Simulation summary

Compound  Case  Theory  Mean Bader charge of Hf [e]
O-deficient, Sc-doped monoclinic HfO<sub>2</sub> (P21/c), 12.5% of cation sites holding Sc and 3.12% of O sites empty for charge neutrality  clamped to the polar phase's (001) plane at +2% biaxial strain, in its own lowest orientation, one quasi-random Hf28Sc4O62 cell  r2SCAN+rVV10  2.71